Relaxed structures from a DFT study of AlI3 adsorbed on Al-terminated γ-TiAl(110) precovered with 4.4 N(CH3)2 per nm²

They can include metastable forms and reference structures, such as a clean host or a free molecule. Learned potentials proposed many of the starting structures, and made any amorphous part.

A slab (Al49C12H36I3N6Ti36), relaxed in rev-vdW-DF2 with the first 48 atoms held:
142
Lattice="12.1905 0 0 -4.0635 11.2331 0 0 0 27.5" pbc="T T F"
Al 0 1.404 6
Al 4.064 1.404 6
Al 8.127 1.404 6
Al 0 4.212 6
Al 4.064 4.212 6
Al 8.127 4.212 6
Al 0 7.021 6
Al 4.064 7.021 6
Al 8.127 7.021 6
Al 0 9.829 6
Al 4.064 9.829 6
Al 8.127 9.829 6
Ti 2.032 0 7.404
Ti 6.095 0 7.404
Ti 10.159 0 7.404
Ti 2.032 2.808 7.404
Ti 6.095 2.808 7.404
Ti 10.159 2.808 7.404
Ti -2.032 5.617 7.404
Ti 2.032 5.617 7.404
Ti 6.095 5.617 7.404
Ti -2.032 8.425 7.404
Ti 2.032 8.425 7.404
Ti 6.095 8.425 7.404
Al 0 1.404 8.808
Al 4.064 1.404 8.808
Al 8.127 1.404 8.808
Al 0 4.212 8.808
Al 4.064 4.212 8.808
Al 8.127 4.212 8.808
Al 0 7.021 8.808
Al 4.064 7.021 8.808
Al 8.127 7.021 8.808
Al 0 9.829 8.808
Al 4.064 9.829 8.808
Al 8.127 9.829 8.808
Ti 2.032 0 10.212
Ti 6.095 0 10.212
Ti 10.159 0 10.212
Ti 2.032 2.808 10.212
Ti 6.095 2.808 10.212
Ti 10.159 2.808 10.212
Ti -2.032 5.617 10.212
Ti 2.032 5.617 10.212
Ti 6.095 5.617 10.212
Ti -2.032 8.425 10.212
Ti 2.032 8.425 10.212
Ti 6.095 8.425 10.212
Al -0.021 1.369 11.627
Al 4.08 1.409 11.644
Al 8.134 1.428 11.593
Al 0.004 4.212 11.613
Al 4.032 4.182 11.633
Al 8.157 4.239 11.634
Al 4.057 6.995 11.597
Al 8.109 7.007 11.643
Al 0.024 7.057 11.628
Al 0.021 9.822 11.647
Al 4.065 9.826 11.594
Al 8.105 9.833 11.643
Ti 2.113 0.005 12.981
Ti 1.917 2.785 12.995
Ti 6.177 2.825 12.957
Ti -1.905 5.635 12.989
Ti 6.004 5.582 12.957
Ti -2.123 8.419 12.977
Ti 2.152 8.436 12.978
Ti 5.98 11.22 12.963
Ti 10.195 2.818 13.066
Ti 2.003 5.607 13.072
Ti 6.058 8.413 13.051
Ti 2.074 11.231 13.055
Al 8.143 1.448 14.301
Al 4.06 6.97 14.312
Al -0.024 1.362 14.427
Al 4.066 1.384 14.446
Al 8.161 4.226 14.44
Al 8.133 7.035 14.433
Al 0.014 7.06 14.428
Al 0.04 9.839 14.441
Al 8.067 9.813 14.443
Al 4.027 4.179 14.462
Al 0.008 4.208 14.698
Al 4.115 9.824 14.685
N 4.173 2.76 15.916
N 8.032 5.643 15.877
N 0.014 8.428 15.903
N 8.074 11.225 15.9
H 6.294 2.778 16.108
H 5.91 5.611 16.091
H 2.109 8.305 16.124
H 10.047 0.193 16.156
H -2.02 11.169 16.241
H 2.083 2.81 16.348
H 10.123 5.561 16.299
H -2.08 8.464 16.265
N 0.02 4.2 16.553
N 4.053 9.848 16.588
H 7.495 0.624 16.697
C 5.401 2.664 16.737
C 6.809 5.762 16.703
C 1.227 8.508 16.739
C 6.864 11.152 16.746
H 10.778 2.674 16.764
C 9.165 5.608 16.832
H 1.458 5.723 16.757
H 4.436 7.8 16.842
C -1.136 8.45 16.826
C -2.957 11.184 16.815
C 3.045 2.761 16.875
H 6.725 10.128 17.134
H 5.445 1.68 17.239
H 6.758 6.765 17.163
H 1.326 9.517 17.177
C -0.719 3.273 17.376
C 0.76 5.132 17.371
C 4.245 8.733 17.401
C 3.681 11.016 17.364
H 1.099 0.832 17.477
H 3.08 1.854 17.504
H 5.398 3.443 17.516
H 3.131 3.634 17.543
H 9.071 4.718 17.477
H 6.827 5.023 17.519
H 9.139 6.495 17.485
H -1.116 7.566 17.482
H -1.082 9.343 17.472
H -3.017 10.29 17.454
H 11.019 0.599 17.608
H 1.178 7.78 17.564
H -0.045 2.584 17.93
H 0.086 5.827 17.918
H 8.562 0.108 18.037
H 2.8 10.825 18.01
H -1.318 3.795 18.149
H 5.23 8.831 18.076
H 1.355 4.615 18.152
H 3.448 8.564 18.151
I 4.579 6.003 19.85
Al 5.667 8.273 19.914
I 8.176 8.379 19.855
I 4.492 10.032 21.24

A slab (Al49C12H36I3N6Ti36), relaxed in rev-vdW-DF2 with the first 48 atoms held:
142
Lattice="12.1905 0 0 -4.0635 11.2331 0 0 0 27.5" pbc="T T F"
Al 0 1.404 6
Al 4.064 1.404 6
Al 8.127 1.404 6
Al 0 4.212 6
Al 4.064 4.212 6
Al 8.127 4.212 6
Al 0 7.021 6
Al 4.064 7.021 6
Al 8.127 7.021 6
Al 0 9.829 6
Al 4.064 9.829 6
Al 8.127 9.829 6
Ti 2.032 0 7.404
Ti 6.095 0 7.404
Ti 10.159 0 7.404
Ti 2.032 2.808 7.404
Ti 6.095 2.808 7.404
Ti 10.159 2.808 7.404
Ti -2.032 5.617 7.404
Ti 2.032 5.617 7.404
Ti 6.095 5.617 7.404
Ti -2.032 8.425 7.404
Ti 2.032 8.425 7.404
Ti 6.095 8.425 7.404
Al 0 1.404 8.808
Al 4.064 1.404 8.808
Al 8.127 1.404 8.808
Al 0 4.212 8.808
Al 4.064 4.212 8.808
Al 8.127 4.212 8.808
Al 0 7.021 8.808
Al 4.064 7.021 8.808
Al 8.127 7.021 8.808
Al 0 9.829 8.808
Al 4.064 9.829 8.808
Al 8.127 9.829 8.808
Ti 2.032 0 10.212
Ti 6.095 0 10.212
Ti 10.159 0 10.212
Ti 2.032 2.808 10.212
Ti 6.095 2.808 10.212
Ti 10.159 2.808 10.212
Ti -2.032 5.617 10.212
Ti 2.032 5.617 10.212
Ti 6.095 5.617 10.212
Ti -2.032 8.425 10.212
Ti 2.032 8.425 10.212
Ti 6.095 8.425 10.212
Al 0.038 1.327 11.603
Al 8.101 1.429 11.63
Al 4.084 1.451 11.559
Al 0.01 4.197 11.591
Al 4.043 4.281 11.604
Al -0.008 7.014 11.589
Al 0.035 9.836 11.565
Al 8.117 4.198 11.698
Al 4.064 7.006 11.653
Al 8.142 7.034 11.676
Al 4.047 9.794 11.661
Al 8.112 9.827 11.676
Ti 2.27 0.069 12.932
Ti 10.331 2.688 12.907
Ti 6.064 0.049 13.035
Ti 2.034 2.829 13.014
Ti 5.92 2.855 12.977
Ti -2.001 5.6 12.995
Ti 1.988 8.424 13.005
Ti -1.963 8.469 12.985
Ti 5.954 11.174 12.993
Ti 1.805 5.625 13.141
Ti 6.286 5.704 13.342
Ti 6.069 8.341 13.325
Al 3.968 4.292 14.223
Al 3.855 6.979 14.269
Al 0.036 9.843 14.316
Al 0.063 1.359 14.352
Al 8.044 1.423 14.359
Al -0.175 7.072 14.436
Al 8.458 9.863 14.369
Al -0.128 4.128 14.466
Al 8.636 4.137 14.477
Al 4.055 1.473 14.784
Al 3.787 9.855 14.762
N 6.904 7.011 15.036
Al 8.943 7.076 15.003
H 6.398 4.87 15.113
H 6.153 9.096 15.133
Al 1.862 5.772 15.833
C 6.561 5.799 15.775
C 6.348 8.138 15.763
N -3.93 11.216 15.815
N 8.154 2.793 15.857
H 6.072 3.159 15.974
H -1.835 11.084 16.043
H 6.171 11.155 16.213
H 10.181 2.382 16.298
H 5.407 7.881 16.267
H 2.018 11.109 16.318
H 7.387 5.53 16.449
H 5.639 5.884 16.369
H 7.061 8.517 16.506
C 1.35 0.114 16.639
N 4.036 1.617 16.647
C 6.916 2.946 16.639
H 3.996 3.728 16.612
N 3.841 10.072 16.633
C 9.215 2.419 16.815
H 9.856 4.975 16.809
N 9.167 6.952 16.849
C 7.128 11.206 16.751
H 1.465 1.149 16.996
I 0.196 7.873 17.047
C 2.633 10.696 17.131
H 8.992 1.43 17.244
H 6.678 2.015 17.165
H -0.044 10.81 17.237
C 3.979 2.886 17.325
I 0.415 3.873 17.265
H 8.748 8.946 17.349
H 11.214 0.88 17.374
H 7.027 3.743 17.392
H 7.212 10.353 17.44
C 9.529 5.738 17.53
H -2.763 10.679 17.512
H 9.274 3.144 17.642
C 4.01 0.587 17.664
H 5.505 9.17 17.656
H 2.024 9.972 17.702
H 6.943 0.286 17.832
I 3.518 6.316 17.846
C 8.875 7.968 17.827
C 4.6 9.748 17.829
H 3.055 3 17.923
H 4.827 3.035 18.026
H 8.688 5.316 18.135
H -1.822 5.896 18.237
H 3.113 0.68 18.308
H 4.874 0.679 18.351
H 7.957 7.748 18.426
H 4.894 10.677 18.366
H 3.976 9.17 18.536
H -2.485 8.075 18.558

A slab (Al49C12H36I3N6Ti36), relaxed in rev-vdW-DF2 with the first 48 atoms held:
142
Lattice="12.1905 0 0 -4.0635 11.2331 0 0 0 27.5" pbc="T T F"
Al 0 1.404 6
Al 4.064 1.404 6
Al 8.127 1.404 6
Al 0 4.212 6
Al 4.064 4.212 6
Al 8.127 4.212 6
Al 0 7.021 6
Al 4.064 7.021 6
Al 8.127 7.021 6
Al 0 9.829 6
Al 4.064 9.829 6
Al 8.127 9.829 6
Ti 2.032 0 7.404
Ti 6.095 0 7.404
Ti 10.159 0 7.404
Ti 2.032 2.808 7.404
Ti 6.095 2.808 7.404
Ti 10.159 2.808 7.404
Ti -2.032 5.617 7.404
Ti 2.032 5.617 7.404
Ti 6.095 5.617 7.404
Ti -2.032 8.425 7.404
Ti 2.032 8.425 7.404
Ti 6.095 8.425 7.404
Al 0 1.404 8.808
Al 4.064 1.404 8.808
Al 8.127 1.404 8.808
Al 0 4.212 8.808
Al 4.064 4.212 8.808
Al 8.127 4.212 8.808
Al 0 7.021 8.808
Al 4.064 7.021 8.808
Al 8.127 7.021 8.808
Al 0 9.829 8.808
Al 4.064 9.829 8.808
Al 8.127 9.829 8.808
Ti 2.032 0 10.212
Ti 6.095 0 10.212
Ti 10.159 0 10.212
Ti 2.032 2.808 10.212
Ti 6.095 2.808 10.212
Ti 10.159 2.808 10.212
Ti -2.032 5.617 10.212
Ti 2.032 5.617 10.212
Ti 6.095 5.617 10.212
Ti -2.032 8.425 10.212
Ti 2.032 8.425 10.212
Ti 6.095 8.425 10.212
Al -0.04 1.371 11.631
Al 8.14 1.44 11.6
Al -0.008 4.196 11.604
Al 8.168 4.258 11.641
Al 0.023 7.039 11.602
Al 4.051 6.985 11.604
Al 4.061 9.824 11.571
Al 0.019 9.855 11.633
Al 4.083 1.438 11.661
Al 4.03 4.163 11.65
Al 8.123 7.002 11.653
Al 8.11 9.837 11.651
Ti 2.079 8.428 12.898
Ti 2.109 0.033 12.994
Ti 10.021 0.021 12.966
Ti 6.15 0.053 13.031
Ti 1.839 2.77 13.024
Ti 6.286 2.845 13.034
Ti -1.848 5.628 13.013
Ti 5.975 5.557 12.991
Ti -2.044 8.425 12.966
Ti 6.061 8.404 13.027
Ti 10.157 2.835 13.111
Ti 1.981 5.572 13.058
Al 4.011 6.999 14.33
Al 4.036 9.791 14.262
Al 4.132 1.392 14.443
Al 3.971 4.207 14.448
Al 0.059 7.103 14.448
Al 8.141 7.064 14.393
Al 8.136 9.792 14.408
Al 0.062 9.87 14.421
Al -0.125 1.32 14.479
Al 8.214 4.291 14.487
Al 0.013 4.204 14.716
Al 8.153 1.402 14.75
N 4.048 2.8 15.871
N 8.099 5.748 15.905
N 0.178 8.518 15.921
N 8.014 11.101 15.928
H 5.982 5.661 16.11
H 2.295 8.462 16.149
H 5.917 10.864 16.126
H 1.954 2.585 16.155
H 6.136 3.01 16.168
H -2.005 5.862 16.282
H -1.907 8.583 16.298
H -2.09 11.23 16.299
N 8.07 1.265 16.603
N 0.01 4.248 16.61
C 2.864 2.728 16.749
C 6.872 5.857 16.721
H 3.491 10.456 16.664
H 11.051 2.501 16.835
C 5.228 2.85 16.76
C 9.237 5.905 16.833
H 1.024 6.061 16.757
C 1.394 8.639 16.752
C 6.812 10.866 16.754
C -0.961 8.609 16.856
C -3.032 11.141 16.858
H 8.658 3.244 16.98
H 6.783 6.877 17.142
H 1.45 9.646 17.196
C 7.682 0.087 17.336
H 5.329 1.9 17.312
H 2.773 3.662 17.329
H 6.889 9.89 17.271
C -0.611 3.247 17.448
C 0.502 5.308 17.365
H 9.16 6.87 17.363
H -0.9 9.549 17.43
H 10.768 0.417 17.523
H 0.936 0.761 17.549
H 2.976 1.899 17.469
C 8.329 2.345 17.523
H 5.111 3.665 17.495
H -3.01 10.223 17.469
H 6.903 5.144 17.561
H 9.227 5.111 17.598
H -0.937 7.781 17.582
H 1.376 7.918 17.584
H 6.719 0.223 17.876
H 7.435 2.611 18.126
H 0.144 2.727 18.076
H 10.849 3.695 18.149
H 1.34 4.944 18.132
H -0.234 5.774 18.051
H 4.372 11.042 18.105
H 9.123 2.083 18.253
I 4.125 6.738 18.87
Al 2.245 5.376 19.835
I 2.783 3.097 20.716
I 0.396 6.664 20.927

A slab (Al49C12H36I3N6Ti36), relaxed in rev-vdW-DF2 with the first 48 atoms held:
142
Lattice="12.1905 0 0 -4.0635 11.2331 0 0 0 27.5" pbc="T T F"
Al 0 1.404 6
Al 4.064 1.404 6
Al 8.127 1.404 6
Al 0 4.212 6
Al 4.064 4.212 6
Al 8.127 4.212 6
Al 0 7.021 6
Al 4.064 7.021 6
Al 8.127 7.021 6
Al 0 9.829 6
Al 4.064 9.829 6
Al 8.127 9.829 6
Ti 2.032 0 7.404
Ti 6.095 0 7.404
Ti 10.159 0 7.404
Ti 2.032 2.808 7.404
Ti 6.095 2.808 7.404
Ti 10.159 2.808 7.404
Ti -2.032 5.617 7.404
Ti 2.032 5.617 7.404
Ti 6.095 5.617 7.404
Ti -2.032 8.425 7.404
Ti 2.032 8.425 7.404
Ti 6.095 8.425 7.404
Al 0 1.404 8.808
Al 4.064 1.404 8.808
Al 8.127 1.404 8.808
Al 0 4.212 8.808
Al 4.064 4.212 8.808
Al 8.127 4.212 8.808
Al 0 7.021 8.808
Al 4.064 7.021 8.808
Al 8.127 7.021 8.808
Al 0 9.829 8.808
Al 4.064 9.829 8.808
Al 8.127 9.829 8.808
Ti 2.032 0 10.212
Ti 6.095 0 10.212
Ti 10.159 0 10.212
Ti 2.032 2.808 10.212
Ti 6.095 2.808 10.212
Ti 10.159 2.808 10.212
Ti -2.032 5.617 10.212
Ti 2.032 5.617 10.212
Ti 6.095 5.617 10.212
Ti -2.032 8.425 10.212
Ti 2.032 8.425 10.212
Ti 6.095 8.425 10.212
Al 0.013 1.402 11.59
Al -0.008 4.215 11.614
Al 4.04 4.238 11.643
Al 0.002 7.024 11.584
Al 4.045 6.989 11.622
Al 8.138 6.968 11.649
Al 4.065 9.835 11.61
Al 8.15 9.771 11.592
Al 0 9.881 11.577
Al 4.038 1.447 11.679
Al 8.15 1.418 11.703
Al 8.165 4.181 11.686
Ti 6.056 0.036 12.928
Ti 6.073 8.334 12.927
Ti -1.932 8.464 12.886
Ti 6.233 11.156 12.879
Ti 1.938 2.804 13.041
Ti -1.992 5.575 13.033
Ti 2.019 8.471 13.025
Ti 1.947 0.015 13.087
Ti 10.272 2.765 13.138
Ti 6.053 2.901 13.112
Ti 1.853 5.69 13.096
Ti 6.326 5.434 13.406
Al 3.787 4.23 14.257
Al 4.094 7.025 14.262
Al 4.153 9.787 14.348
Al -0.047 9.926 14.269
Al 8.427 7.035 14.408
Al -0.146 7.106 14.406
Al 8.091 9.767 14.396
Al -0.033 4.225 14.518
H 6.287 1.755 14.593
Al -0.096 1.318 14.763
Al 9.078 1.193 14.853
N 6.896 3.908 15.002
Al 3.229 1.44 15.067
Al 8.904 4.149 15.117
H 6.061 5.903 15.346
C 6.489 2.582 15.423
Al 2.046 6.101 15.789
H 6.112 0.11 15.941
C 6.266 4.91 15.866
N 8.258 8.413 15.859
H 7.298 2.072 15.973
H 5.588 2.559 16.042
N 4.166 10.984 15.974
H -1.923 9.024 16.08
H 6.224 7.959 16.245
H 5.309 4.57 16.28
N -0.353 1.072 16.601
H 6.122 10.478 16.64
C 2.849 11.065 16.64
H 6.942 5.199 16.682
C -2.696 8.503 16.657
N 3.759 1.381 16.836
C 7.173 8.048 16.785
H -2.705 11.102 16.79
H 10.135 2.298 16.921
H -1.567 5.655 16.934
H -2.328 7.506 16.912
H -0.443 10.511 16.926
N 8.966 4.353 16.986
H 2.585 10.075 17.048
C 5.083 10.402 16.985
H 3.976 3.453 17.249
I 1.072 4.071 17.173
I 0.503 7.854 17.189
H 4.812 9.353 17.172
H 7.398 7.087 17.278
C 0.624 0.39 17.416
H 6.944 0.55 17.48
C 10.9 1.733 17.479
C 3.825 0.138 17.578
H 7.364 3.078 17.617
I 3.999 6.657 17.627
H 7.069 8.801 17.582
H -2.876 9.05 17.595
C 4.057 2.474 17.74
C 9.947 5.178 17.656
H 4.977 10.943 17.939
C 8.172 3.702 18.015
H 0.754 11.212 18.038
H 1.177 1.101 18.065
H -0.793 2.465 18.148
H -3.922 10.886 18.093
H 10.41 1.014 18.159
H 5.079 2.381 18.172
H 9.465 5.974 18.264
H 3.09 0.113 18.408
H -1.617 4.591 18.356
H 3.357 2.496 18.599
H 8.801 3.055 18.663
H 7.697 4.445 18.693

A slab (Al49C12H36I3N6Ti36), relaxed in rev-vdW-DF2 with the first 48 atoms held:
142
Lattice="12.1905 0 0 -4.0635 11.2331 0 0 0 27.5" pbc="T T F"
Al 0 1.404 6
Al 4.064 1.404 6
Al 8.127 1.404 6
Al 0 4.212 6
Al 4.064 4.212 6
Al 8.127 4.212 6
Al 0 7.021 6
Al 4.064 7.021 6
Al 8.127 7.021 6
Al 0 9.829 6
Al 4.064 9.829 6
Al 8.127 9.829 6
Ti 2.032 0 7.404
Ti 6.095 0 7.404
Ti 10.159 0 7.404
Ti 2.032 2.808 7.404
Ti 6.095 2.808 7.404
Ti 10.159 2.808 7.404
Ti -2.032 5.617 7.404
Ti 2.032 5.617 7.404
Ti 6.095 5.617 7.404
Ti -2.032 8.425 7.404
Ti 2.032 8.425 7.404
Ti 6.095 8.425 7.404
Al 0 1.404 8.808
Al 4.064 1.404 8.808
Al 8.127 1.404 8.808
Al 0 4.212 8.808
Al 4.064 4.212 8.808
Al 8.127 4.212 8.808
Al 0 7.021 8.808
Al 4.064 7.021 8.808
Al 8.127 7.021 8.808
Al 0 9.829 8.808
Al 4.064 9.829 8.808
Al 8.127 9.829 8.808
Ti 2.032 0 10.212
Ti 6.095 0 10.212
Ti 10.159 0 10.212
Ti 2.032 2.808 10.212
Ti 6.095 2.808 10.212
Ti 10.159 2.808 10.212
Ti -2.032 5.617 10.212
Ti 2.032 5.617 10.212
Ti 6.095 5.617 10.212
Ti -2.032 8.425 10.212
Ti 2.032 8.425 10.212
Ti 6.095 8.425 10.212
Al -0.024 1.366 11.629
Al 4.081 1.412 11.643
Al 8.135 1.433 11.592
Al 0 4.212 11.615
Al 4.032 4.183 11.634
Al 8.158 4.243 11.634
Al 4.055 6.994 11.594
Al 8.11 7.014 11.645
Al 0.024 7.054 11.631
Al 0.024 9.822 11.646
Al 4.063 9.829 11.59
Al 8.105 9.833 11.648
Ti 6.138 0.009 13.041
Ti 1.908 2.779 12.988
Ti 6.185 2.838 12.956
Ti -1.912 5.639 12.998
Ti 6.005 5.593 12.958
Ti -2.112 8.418 12.985
Ti 2.154 8.434 12.971
Ti 6.048 8.421 13.049
Ti -1.943 11.229 12.981
Ti 5.97 11.225 12.974
Ti 10.19 2.821 13.073
Ti 1.998 5.603 13.076
Al 8.131 1.459 14.308
Al 4.055 6.974 14.316
Al -0.016 1.355 14.425
Al 4.075 1.375 14.428
Al 4.031 4.188 14.447
Al 8.111 7.046 14.435
Al 0.019 7.061 14.432
Al 0.075 9.833 14.446
Al 8.069 9.816 14.441
Al 8.16 4.246 14.46
Al 0.026 4.2 14.674
Al 4.047 9.838 14.699
N 4.15 2.758 15.881
N 8.01 5.675 15.907
N 0.056 8.422 15.916
N 8.09 11.226 15.905
H 6.265 2.792 16.13
H 5.889 5.623 16.11
H 10.054 0.128 16.16
H 2.148 8.209 16.183
H 2.05 2.746 16.251
H 10.098 5.666 16.325
H -2.038 8.514 16.261
H -2.006 11.178 16.257
N -0.047 4.191 16.564
N 4.043 9.874 16.554
H 7.514 0.657 16.724
C 5.357 2.663 16.735
H 10.64 2.72 16.69
C 6.784 5.765 16.73
C 2.996 2.76 16.806
H 1.278 5.785 16.811
H 4.61 7.857 16.795
C -1.099 8.491 16.832
C 1.262 8.475 16.768
C 6.883 11.144 16.753
C -2.947 11.19 16.824
C 9.14 5.71 16.86
H 5.396 1.675 17.228
H 6.721 6.755 17.217
H 1.404 9.49 17.174
H 6.781 10.129 17.175
C -0.852 3.27 17.34
H 3.035 3.667 17.432
C 0.583 5.141 17.372
C 4.386 8.755 17.397
C 3.686 11.018 17.358
H 1.103 0.833 17.492
H 3.045 1.89 17.482
H 5.324 3.433 17.523
H 9.069 4.853 17.548
H 6.802 4.998 17.522
H 9.097 6.63 17.469
H -1.103 7.623 17.509
H -1.027 9.396 17.458
H -3.004 10.291 17.461
H 11.016 0.621 17.591
H 1.161 7.785 17.622
H -0.211 2.541 17.876
H -0.102 5.739 18.006
H 5.279 8.954 18.03
H 2.794 10.827 17.995
H 8.566 0.08 18.052
H 10.751 3.791 18.12
H 3.568 8.494 18.099
H 1.276 4.627 18.188
I 4.194 5.654 19.713
Al 1.925 4.648 20.075
I 1.82 2.205 20.617
I 0.171 6.152 21.036

A slab (Al49C12H36I3N6Ti36), relaxed in rev-vdW-DF2 with the first 48 atoms held:
142
Lattice="12.1905 0 0 -4.0635 11.2331 0 0 0 27.5" pbc="T T F"
Al 0 1.404 6
Al 4.064 1.404 6
Al 8.127 1.404 6
Al 0 4.212 6
Al 4.064 4.212 6
Al 8.127 4.212 6
Al 0 7.021 6
Al 4.064 7.021 6
Al 8.127 7.021 6
Al 0 9.829 6
Al 4.064 9.829 6
Al 8.127 9.829 6
Ti 2.032 0 7.404
Ti 6.095 0 7.404
Ti 10.159 0 7.404
Ti 2.032 2.808 7.404
Ti 6.095 2.808 7.404
Ti 10.159 2.808 7.404
Ti -2.032 5.617 7.404
Ti 2.032 5.617 7.404
Ti 6.095 5.617 7.404
Ti -2.032 8.425 7.404
Ti 2.032 8.425 7.404
Ti 6.095 8.425 7.404
Al 0 1.404 8.808
Al 4.064 1.404 8.808
Al 8.127 1.404 8.808
Al 0 4.212 8.808
Al 4.064 4.212 8.808
Al 8.127 4.212 8.808
Al 0 7.021 8.808
Al 4.064 7.021 8.808
Al 8.127 7.021 8.808
Al 0 9.829 8.808
Al 4.064 9.829 8.808
Al 8.127 9.829 8.808
Ti 2.032 0 10.212
Ti 6.095 0 10.212
Ti 10.159 0 10.212
Ti 2.032 2.808 10.212
Ti 6.095 2.808 10.212
Ti 10.159 2.808 10.212
Ti -2.032 5.617 10.212
Ti 2.032 5.617 10.212
Ti 6.095 5.617 10.212
Ti -2.032 8.425 10.212
Ti 2.032 8.425 10.212
Ti 6.095 8.425 10.212
Al 0.018 1.37 11.618
Al 4.055 1.44 11.582
Al 8.116 1.407 11.649
Al 0.011 4.216 11.61
Al 8.136 4.191 11.635
Al -0.03 7.005 11.596
Al 8.156 7 11.631
Al -0.009 9.831 11.589
Al 8.151 9.834 11.624
Al 4.044 4.26 11.664
Al 4.068 7.045 11.68
Al 4.041 9.797 11.658
Ti -1.923 11.216 12.94
Ti 2.003 2.821 13.029
Ti 10.276 2.79 12.954
Ti 6.032 2.852 12.966
Ti 10.143 5.582 13.047
Ti 2.021 5.668 13.042
Ti 1.866 8.445 12.969
Ti 6.271 8.377 13.044
Ti 6.03 11.171 12.966
Ti 6.043 0.044 13.051
Ti 6.191 5.631 13.095
Ti -2.034 8.411 13.063
Al 4.011 1.491 14.271
Al -0.058 7 14.311
Al -0.001 1.405 14.392
Al 8.202 1.358 14.408
Al 0.001 4.217 14.414
Al 4.074 6.96 14.45
Al 3.973 9.832 14.43
Al 8.117 4.133 14.451
Al 8.236 9.86 14.456
Al -0.056 9.851 14.661
Al 8.246 6.98 14.78
Al 3.119 4.246 15.073
N 4.037 8.408 15.841
N 0.077 0.065 15.885
N 8.199 2.691 15.902
H 2.184 0.252 16.136
H 6.126 2.526 16.109
H 1.927 8.464 16.099
H 6.13 8.606 16.145
H 10.294 2.731 16.228
H 10.173 0.021 16.256
N 0.073 9.881 16.506
H 5.249 0.417 16.584
H 5.329 4.727 16.624
N 8.243 6.973 16.635
C 1.267 0.283 16.734
H 4.466 2.362 16.714
C 7.014 2.486 16.749
C 2.833 8.299 16.692
C 5.21 8.513 16.736
C 11.119 0.051 16.816
C 9.361 2.756 16.805
H 7.49 5.031 16.832
H -0.997 8.102 16.84
H -3.23 8.928 16.891
H 1.166 1.258 17.238
H 7.058 1.497 17.242
N 3.349 4.117 17.167
H 2.769 7.31 17.173
I -0.191 5.169 17.302
H 4.32 6.006 17.337
C 0.745 10.906 17.261
H 2.861 2.053 17.39
H 9.338 3.681 17.399
C 4.571 4.944 17.394
H 5.305 7.63 17.388
C -0.421 8.857 17.393
H 5.096 9.393 17.391
H 11.149 0.949 17.45
H 9.338 1.909 17.509
C 3.733 2.706 17.451
H 6.942 3.248 17.541
C 7.797 5.88 17.458
C 8.562 8.093 17.483
H 2.877 9.047 17.501
H 7.115 10.411 17.481
H -2.728 10.756 17.529
H 0.402 8.339 17.93
H 1.567 10.497 17.885
H 4.116 0.177 17.969
H 6.929 6.169 18.09
H 7.672 8.444 18.051
H 8.588 5.54 18.158
H 9.324 7.826 18.243
H -1.077 9.286 18.178
H 5.002 4.745 18.39
H 4.177 2.608 18.457
Al 1.991 4.553 18.536
I 1.348 2.582 20.026
I 2.72 6.442 20.068
